DFT results

* burnsite (KCu7CdO8Se2Cl9): r2SCAN+U largest on-site spin moment (sphere-integrated) 0.69 μB, stabilization energy of the best altermagnetic state over the best competing magnetic state -2.2 meV per magnetic atom
* orthorhombic UGd2Se5 in #62: r²SCAN NN U–Se separation 2.78 Å, NN Gd–Se separation 2.95 Å
* orthorhombic ReBi2O6 in #41: r²SCAN 6s-projected local density of states at the Fermi level per eV per bismuth atom 0.004, 6p-projected local density of states at the Fermi level per eV per bismuth atom 0.046, 5d-projected local density of states at the Fermi level per eV per rhenium atom 1.40, 2p-projected local density of states at the Fermi level per eV per oxygen atom 0.17
* trigonal Cu2CeP2 in #164: r²SCAN effective mass of holes in the a–b plane 1.1 m_0, m_h* (∥ c) 1.9 m_0